Compound & Space group & System & Theory & Remark & Result \\
\hline
Re5 cluster adsorbed on monolayer WS$_{2}$ & - & lowest form found, unreacted with the surface & r²SCAN+rVV10 & this method missed its lab check & energy per atom relative to the bulk metal 3.62 eV; binding energy per atom relative to free atoms (positive = bound) 4.34 eV \\
α-cristobalite SiO2(101) with 4.9 single silanols per nm² & - & surface O atom (bonded to H and Si, and to Ni of the adsorbate; 0.3 Å below the adsorbate-free surface's top heavy atom) beside the adsorbed product of the step O-Ni(C5H5)* + H2S → O-Ni(SH)* + CpH (earlier: NiCp2 binds at O-H and loses Cp as CpH), coverage 0.61 per nm² & r²SCAN+rVV10 & the product may have lower forms & O–H bond length 0.97 Å; O–Si bond length 1.68 Å; O–Ni bond length to the adsorbate 2.09 Å \\
bilayer of SnSSe (Se-Sn-S from the bottom) on ZrS$_{2}$ in AbC BaC stacking & - & sites lettered from the bottom, anions in capitals, strained to a common lattice & HSE06 on r²SCAN+rVV10 geometries & not checked against measurements & Γ-point valence band edge referenced to the upper vacuum level -6.817 eV; wavefunction weight on layer 1 from the bottom at the valence band edge E$_{v}$ 0.00 %; wavefunction weight on layer 2 from the bottom at the valence band edge E$_{v}$ 100 %; E$_{CBM}$(M) − E$_{vac}$ (top side) -5.421 eV; contribution of layer 1 from the bottom to the conduction band minimum 85 %; contribution of layer 2 from the bottom to the conduction band minimum 15 % \\
F2 adsorbed on chlorinated rutile TiO2(110), with 2.6 terminal Cl and 2.6 bridging Cl per nm² & - & coverage 0.87 per nm², intact & HSE06-D3//r²SCAN+rVV10 & not checked against measurements; depends on the slab's thickness; at best metastable, as a reacted form is lower in r2SCAN+rVV10 & E$_{slab}$+ads − E$_{slab}$ − E$_{ads}$,free -0.06 eV \\
hexagonal Al$_{3}$Ir & P6$_{3}$/mmc, no. 194 & free-standing 3.1 nm thick (0001) film, 24 atomic layers, both faces Al-terminated and cut 1.32 Å above the next Al/Ir layer, 300 K, current along [1-100] & PBEsol on rescaled r²SCAN geometries & not checked against measurements & Sharvin conductance per unit width with E$_{F}$ shifted by -0.2 eV 12.5 G₀/nm; Sharvin conductance per unit width with E$_{F}$ shifted by -0.1 eV 12.5 G₀/nm; Sharvin conductance per unit width with E$_{F}$ shifted by +0.1 eV 12.2 G₀/nm; Sharvin conductance per unit width with E$_{F}$ shifted by +0.2 eV 12.6 G₀/nm \\
β-Ga$_{2}$O$_{3}$ & - & nearest-neighbor Sn$_{\mathrm{Ga}}$–Zn$_{\mathrm{Ga}}$ pair, in its lowest form at each charge & DFT (r2SCAN) & the pair may not be bound; the supercell may bias an open shell's anisotropy; not checked against measurements & linear strain dependence of the formation energy under in-plane biaxial tension on (001), defect charge +2, Fermi level pinned at the valence band edge -187 meV/%; formation energy strain slope, uniaxial tension ∥ [100], q = +2, E$_{F}$ − E$_{VBM}$ = 0 -46 meV/% \\
amorphous oxide of Ga and Zn in the atomic ratio 1:5 & - & O atom (bonded to 1 Ga and 2 Zn; 2.67 Å from the defect) at an O vacancy (charge 0; the missing O was bonded to 2 Ga and 1 Zn; nearest metals Ga at 1.3 Å, Ga at 1.5 Å, Zn at 2.6 Å, Zn at 3.1 Å and Zn at 3.1 Å) & DFT (r2SCAN) & such values missed their lab check; a learned potential made the glass & NQCC C_Q for ¹⁷O 2.36 MHz; quadrupole asymmetry parameter η 0.50 \\
clean Ru(0001) & - & ordered monolayer of C6H6O (R-OH → RO* + ½ H2, R = phenyl), 3.97 molecules per nm², 2 per cell & rev-vdW-DF2 & not checked against measurements & bare-substrate work function 5.36 eV \\
clean Pt(111) & - & adsorbed product of the step ZnEt* → Zn* + Et* (earlier: ZnEt2 dissociates at its bond to Et), coverage 0.94 per nm² & r²SCAN on r²SCAN+rVV10 geometries & the program warned about the relaxation's electronic state; the product may have lower forms & adsorbate-modified work function 4.63 eV \\
O vacancy near the interface of Hf$_{0.5}$Zr$_{0.5}$O$_{2}$/SiO$_{2}$ on the Si(001) substrate & - & 1.7 Å into the amorphous Hf0.5Zr0.5O2 from interface 2, the first interface of SiO2 with Hf0.5Zr0.5O2, at a site bonded to 3 Hf & hybrid DFT (HSE06) & one site in one model; a metastable level; this method missed its lab check & trap energy E$_{T}$ − E$_{V}$ for the +1/0 transition, referenced to the Si valence band 0.64 eV; (+1/0) charge transition level below the CBM of Si 0.48 eV; thermodynamic charge-state transition energy (+1/0) measured from the valence band top of amorphous SiO$_{2}$ 4.12 eV; separation between the amorphous SiO$_{2}$ conduction-band edge and the +1/0 trap level, E$_{C}$ − E$_{t}$ 3.36 eV; thermodynamic charge-state transition energy (+1/0) measured from the valence band top of amorphous Hf$_{0.5}$Zr$_{0.5}$O$_{2}$ 3.77 eV; separation between the amorphous Hf$_{0.5}$Zr$_{0.5}$O$_{2}$ conduction-band edge and the +1/0 trap level, E$_{C}$ − E$_{t}$ 1.54 eV \\
reaction IrCl(CO)3* → Ir(CO)3* + Cl* on Si-terminated IrSi(011) (axes b < a < c) precovered with 7.6 CH3 per nm² & - & 1.57 nm² cell & harmonic transition-state theory on r²SCAN+rVV10//rev-vdW-DF2 & the same calculation in rev-vdW-DF2 missed its lab check on clean surfaces' barriers; an adsorbed state may be short-lived; the saddle has no imaginary mode on a rigid slab; the surface itself rearranges; the layer rearranges into a higher form than its reference, and a lower one may exist; may be too fast, as any rise to the separated fragments isn't counted & base-10 logarithm of the forward reaction rate constant in s⁻¹ at 200 °C 1.9; base-10 logarithm of the forward reaction rate constant in s⁻¹ at 300 °C 3.0; base-10 logarithm of the forward reaction rate constant in s⁻¹ at 400 °C 3.8 \\
otherwise bare GaAs(110) with its in-plane lattice constants changed by −1.5% & - & reaction H* + H* → H2(g) (recombinative desorption) at two bonded surface atoms (Ga-H and As-H), 1.31 nm² cell & transition-state theory on ωB97M-V//r²SCAN+rVV10 & r2SCAN+rVV10 missed its lab check on barriers; a higher saddle may lie on the way & log10 of the rate constant in s⁻¹ at 400 °C 1.5; log10 of the rate constant in s⁻¹ at 550 °C 3.6; log10 of the rate constant in s⁻¹ at 700 °C 5.1 \\
the reaction SiF2* → SiF* + F* on Si-terminated HfSi(210) (axes b < c < a) & - & - & optB88-vdW//rev-vdW-DF2 & the same calculation in rev-vdW-DF2 missed its lab check & reaction barrier measured from the adsorbed reactant 0.26 eV; E$_{a}$,app (from the gas-phase reactant) -1.61 eV \\
orthorhombic N$_{2}$OSi$_{2}$ & Cmc2$_{1}$, no. 36 & O$_{\mathrm{N}}$ defect, net spin 1 μB at charge -2 and 0 μB at charge -3 & HISS & one charge is never the lowest (negative U); one vibration describes it poorly; such values missed their lab check & Huang–Rhys S of the final charge state -2 after a vertical transition at the geometry of charge state -3 36; effective phonon energy at charge -2, -2/-3 configuration coordinate 50 meV; Huang–Rhys S of the final charge state -3 after a vertical transition at the geometry of charge state -2 43; effective phonon energy at charge -3, -2/-3 configuration coordinate 28 meV; emission bandwidth at 0 K for hole capture by a center of charge -3 0.54 eV \\
amorphous In-Zn oxide (In:Zn = 1:3) & - & In atom (neighbours O at 2.11, 2.11, 2.16, 2.20, 2.31 and 2.55 Å; nearest metal Zn at 3.01 Å), defect-free, quenched sample 7 & LAK ΔSCF on r²SCAN geometries & not checked against measurements; a learned potential made the glass & In 3d XPS binding energy shift vs. the mean over In atoms in the defect-free film 0.43 eV \\
monoclinic O$_{2}$Zr & - & nearest-neighbor F$_{\mathrm{O}}$–Sr$_{\mathrm{Zr}}$ pair, charge 0, spin 1/2, on the O site with 3 Zr at a mean 2.09 Å, about C1 symmetry, nucleus: Zr with 7 O at 2.03 to 2.44 Å, 2.05 Å from the atom with the most spin & DD-PBE0 on HSE06 geometries & this charge is never the stable one; the isotropic part is numerically unsure by about 3 MHz; the isotropic part lacks core polarization & a$_{iso}$(⁹¹Zr) 13.9 MHz \\